At the r2SCAN+U level, CuNiAuO4 (Imma, No. 74) shows a G of 45.4 GPa, a Young's modulus of elasticity of 125 GPa, a Poisson coefficient of 0.37, a mass density of 8.16 g/cc, a K of 162 GPa and an A_U of 0.27.
According to r2SCAN, Tb2Pd2Pb (P4/mbm, No. 127) has a G of 32.5 GPa, a Young's modulus of elasticity of 87.0 GPa, a Poisson coefficient of 0.34, a mass density of 10.9 g/cc, a K of 91.1 GPa and an A_U of 0.05.
According to r2SCAN, Nb5Ga (Cmmm) has a G of 54.1 GPa, a Young's modulus of elasticity of 147 GPa, a Poisson coefficient of 0.36, a mass density of 8.46 g/cc, a K of 171 GPa and an A_U of 0.28.
At the r2SCAN level, Pd5AgSb (P4/mmm) shows a G of 40.8 GPa, a Young's modulus of elasticity of 112 GPa, a Poisson coefficient of 0.37, a mass density of 10.6 g/cc, a K of 145 GPa and an A_U of 1.1.
According to r2SCAN, Pr3Sb5O12 (I-43m, No. 217) has a G of 41.0 GPa, a Young's modulus of elasticity of 101 GPa, a Poisson coefficient of 0.23, a mass density of 5.92 g/cc, a K of 61.6 GPa and an A_U of 0.04.
According to r2SCAN+rVV10, BiAlCl6 (P21/c, No. 14) has a G of 7.2 GPa, a Young's modulus of elasticity of 17.9 GPa, a Poisson coefficient of 0.24, a mass density of 3.28 g/cc, a K of 9.2 GPa and an A_U of 1.2.
According to r2SCAN, Ca2Pd3Au (R-3m, No. 166) has a G of 41.0 GPa, a Young's modulus of elasticity of 109 GPa, a Poisson coefficient of 0.32, a mass density of 8.53 g/cc, a K of 103 GPa and an A_U of 0.44.
According to r2SCAN, Sc3Ga4Al2 (C2/m, No. 12) has a G of 66.0 GPa, a Young's modulus of elasticity of 159 GPa, a Poisson coefficient of 0.20, a mass density of 4.88 g/cc, a K of 87.8 GPa and an A_U of 0.39.